* Hf2TiZr6Ag3 (Cmmm, orthorhombic): mBEEF formation energy per atom -0.11 eV/atom